Simulation summary

HSE06 on r2SCAN geometries gives a Zn atom (neighbours O at 1.89, 1.94 and 1.97 Å; H at 1.75 and 1.83 Å; nearest metal Ga at 2.73 Å; 1.75 Å from the defect) at an O vacancy holding two H (charge +1; as two H on metals; the missing O was bonded to 2 Ga and 1 Zn; nearest metals Zn at 1.8 Å, Ga at 1.9 Å, Ga at 2.2 Å, Ga at 3.0 Å and Ga at 3.3 Å) in a-Ga-Zn-O (cation ratio Ga:Zn = 2:1) (remark: a learned potential made the glass; the structure isn't a minimum in HSE06; the isotropic part lacks core polarization; this form is never the stable one in HSE06) a Fermi contact term a_iso for ⁶⁷Zn of -43.2 MHz, a principal value of A(⁶⁷Zn) with the smallest magnitude of -29.6 MHz, an intermediate-magnitude principal value of the ⁶⁷Zn hyperfine tensor of -46.1 MHz and a principal ⁶⁷Zn hyperfine coupling constant of largest magnitude of -53.7 MHz.

HSE06 gives interstitial Ti in B4C in Cm (remark: a lower state may be missing; less sure for a partly filled d or f shell; a charge may not be stable; the host's gap may be too narrow; this method missed its lab check) a (+3/+4) thermodynamic transition level above the valence band edge of 0.07 eV and a (+3/+4) thermodynamic transition level below the conduction band edge of 3.73 eV.

scalar-relativistic r2SCAN predicts that a free pair of neutral zinc and arsenic atoms (lowest of the calculated electronic states) has a highest occupied molecular orbital (HOMO) energy at r = 0.25 Å of -1.35 eV, a highest occupied molecular orbital (HOMO) energy at r = 0.3 Å of -1.48 eV, a highest occupied molecular orbital (HOMO) energy at r = 0.35 Å of -5.18 eV, a highest occupied molecular orbital (HOMO) energy at r = 0.4 Å of -4.12 eV, a highest occupied molecular orbital (HOMO) energy at r = 0.45 Å of -4.25 eV and a highest occupied molecular orbital (HOMO) energy at r = 0.5 Å of -2.94 eV.

r2SCAN+rVV10//rev-vdW-DF2 gives the reaction SiClI3* → SiClI2* + I* on Si-terminated ZrSi2(021) (axes c < a < b) (remark: not checked against measurements) a reaction energy with each species adsorbed separately of -2.11 eV.

r2SCAN-D4//ωB97X-D3(BJ) gives the gas-phase ion-pair formation e⁻ + ZnCl(OEt) → Zn(OEt)⁺ + Cl⁻ + e⁻ (remark: not checked against measurements) an Eth (thermochemical, 0 K) of 9.10 eV.

ωB97X-D3(BJ) gives gaseous SnMeI2⁺ (singlet, cation of: diiodo(methyl)tin) a Hirshfeld charge on Sn of 0.64 e, a total Hirshfeld charge of the methyl group of 0.10 e and a Hirshfeld charge per I atom of 0.13 e.

r2SCAN-D4/SMD//B3LYP-D4 gives the aq. reaction producing SiHF(SiH3)2 + H2 from HF + SiH2(SiH3)2 (un-ionized molecules at 1 M in pure water, without explicit solvation) (remark: checked against only a few measurements; the continuum hydrates HF too weakly) a ΔG at 25 °C of -78.0 kJ/mol.

r2SCAN predicts that an N vacancy near the Si3N4/polar-GaN interfaces (3.4 Å into the amorphous Si3N4 from interface 1, the Ga face, (0001), of GaN against Si3N4, total charge +1, reaction: the N vacancy + H2 → 2 H on its cations) (remark: one path at one site in one model; not checked against measurements) has an activation energy of the forward reaction of 0.74 eV, a reverse barrier of 1.65 eV and a reaction energy (negative = exothermic) of -0.91 eV.

PBEsol gives Co-doped monoclinic ZrO2 (P21/c) with Co on 6.25% of cation sites and charge-compensating vacancies on 3.12% of O sites (unstressed, disorder represented by a single Zr30Co2O62 quasirandom cell) a mean strain-clamped static permittivity, electronic plus ionic of 20.2, a smallest principal static relative permittivity, strain-clamped of 17.0, an intermediate principal clamped static permittivity ε^S of 21.2 and a largest principal low-frequency dielectric constant, clamped (fixed strain) of 22.4.

r2SCAN on HSE06 geometries predicts that Cu replacing Si in 4H-SiC (4H polytype, charge -1, spin 1, on the hexagonal site of Si, about C3v symmetry, nucleus: C with 4 Si at 1.88 to 1.90 Å, 4.76 Å from the atom with the most spin, mean of 6 alike) (remark: not fully relaxed) has a net spin within the atom's Voronoi cell of 0.036 electrons.

HSE06 ΔSCF on r2SCAN+rVV10 geometries gives a Hf atom (bonded to 4 I) of gaseous hafnium tetraiodide (HfI4) (isolated molecule) (remark: its lab check passed, but lacked some of these elements; its calibration, in a metal, may not carry over; less sure for a transition metal in a compound) a Hf 4f7/2 CEBE (vs. vacuum, calibrated to one measured line) of 23.34 eV.

RPBE//rev-vdW-DF2 gives the reaction Al(CH3CH(CH2)CH3)2(iPr-amd)* → Al(CH3CH(CH2)CH3)(iPr-amd)* + CH3CH(CH2)CH3* on Al/Co-terminated CoAl(110) (iPr-amd: N,N'-diisopropylacetamidinate) (remark: further bonds break past the saddle) a transition-state energy relative to the gas-phase reactant of 1.97 eV.

rev-vdW-DF2 predicts that MoNF* → MoN* + F* on the Mo/N-terminated β-Mo2N(001) surface has a length of the breaking Mo-F bond in the transition state of 2.85 Å, a ν_imag of the transition state (magnitude, slab frozen) of 54 1/cm, a Q_ads^TS (Bader, net) of -1.17 e and a ZPE(TS) − ZPE(reactant state) of -0.04 eV.

HSE06+rVV10 on r2SCAN+rVV10 geometries gives a lone palladium (Pd) atom on free-standing pristine graphene, lattice stretched 2% in both in-plane directions (remark: the same calculation in r2SCAN+rVV10 missed its lab check) an Eb at the lowest-energy site, relative to the free atom (positive = bound) of 1.31 eV and a transition-state energy for penetration relative to the free atom of 9.70 eV.

B2GP-PLYP-D3(BJ)//ωB97X-D3(BJ) gives the gas-phase ion-pair formation e⁻ + SiHCl2I → SiCl2I⁺ + H⁻ + e⁻ (remark: not checked against measurements) an Eth (thermochemical, 0 K) of 10.71 eV.

PBEsol predicts that Ba5Al5Pb in P-6m2 (r2SCAN-optimized geometry) has a ballistic-limit conductance per cross-sectional area, current crossing the (0001) plane of 0.176 ×10¹⁵ S/m², a ballistic-limit conductance per cross-sectional area, current crossing the (10-10) plane of 0.159 ×10¹⁵ S/m², a ballistic-limit conductance per cross-sectional area, current crossing the (11-20) plane of 0.166 ×10¹⁵ S/m² and a ballistic-limit conductance per cross-sectional area, current crossing the (10-11) plane of 0.178 ×10¹⁵ S/m².

LAK on r2SCAN geometries gives a Ga atom (neighbours O at 1.83, 1.87, 1.90 and 2.07 Å; nearest metal Zn at 2.88 Å; 1.73 Å from the defect) at an O vacancy (charge +1; the missing O was bonded to 1 In, 1 Ga and 1 Zn; nearest metals Ga at 1.7 Å, Zn at 1.9 Å, In at 2.1 Å, Zn at 3.3 Å and In at 3.4 Å) in a-In–Ga–Zn–O with cation ratio In:Ga:Zn = 2:1:2 (remark: not checked against measurements; a learned potential made the glass; the isotropic part lacks core polarization; this form is never the stable one in HSE06) a ⁶⁹Ga isotropic HFC constant of 611 MHz, a principal value of A(⁶⁹Ga) with the smallest magnitude of 578 MHz, a principal ⁶⁹Ga hyperfine coupling constant of intermediate magnitude of 579 MHz and a gallium-69 principal hyperfine parameter A of largest magnitude of 675 MHz.

HSE06-D3(BJ)//r2SCAN+rVV10 gives the reaction Si-H* + Ru(EtCp)(dmpd) → Si-Ru(dmpd)* + EtCpH (with further changes of bonds; Ru(EtCp)(dmpd) = (2,4-dimethylpentadienyl)(ethylcyclopentadienyl)ruthenium) on silicon (100) surface, 2×1 dimer reconstruction, with one hydrogen atom on each dimer atom (in-plane cell area 1.18 nm²) (remark: r2SCAN+rVV10 missed its lab check on barriers; a lower path may exist; crowded by its periodic images; the saddle covers only part of the step) an Ea from the adsorbed state of 1.77 eV.

HSE06 on r2SCAN geometries gives an In atom (bonded to 6 O at 2.09 to 2.41 Å) in In2O3 (amorphous) (sample 1, generated by quenching, no defect introduced) (remark: such values missed their lab check, which had only other elements; a learned potential made the glass) a ¹¹⁵In quadrupolar coupling constant C_Q of 277 MHz.

HSE06 predicts that an O vacancy with added NH near the interface of amorphous Al2O3 on amorphous In3GaZn2O8 (0.4 Å into the amorphous In3GaZn2O8 from interface 1) (remark: one site in one model) has a total spin moment in charge state 0 of 0.00 μB.

rev-vdW-DF2 gives CCHCCHCHCC on Ru(10-11) a Bader charge on the adsorbate (net) of -1.54 e, a ΔΦ (after minus before adsorption) at one adsorbate per 0.93 nm² of -0.65 eV and a highest harmonic wavenumber of the adsorbate of 3033 1/cm.

r2SCAN gives H_i defect in amorphous In-Ga-Zn oxide, cation ratio In:Ga:Zn = 1:4:1 (site-averaged, O coordinated to 3 Ga) (remark: a learned potential made the glass; not checked against measurements) an energy relative to the mean O site, charge state +1 of 0.09 eV.

ωB97X-D3(BJ) predicts that gaseous GaFBr⁻ (singlet, anion of: bromofluorogallium) has a zero-point energy of 0.051 eV.

HSE06 on r2SCAN geometries predicts that the 24 In atoms in a-InGaZnO4 model prepared by cooling at 3 K/ps (sample 5, generated by quenching, no defect introduced) (remark: such values missed their lab check, which had only other elements; a learned potential made the glass) has a mean absolute ¹¹⁵In NQCC (C_Q) over all In nuclei of 221 MHz, an average absolute ¹¹⁵In NQCC (C_Q) across the 14 sites bonded to 5 O atoms of 235 MHz and an average absolute ¹¹⁵In NQCC (C_Q) across the 9 sites bonded to 6 O atoms of 192 MHz.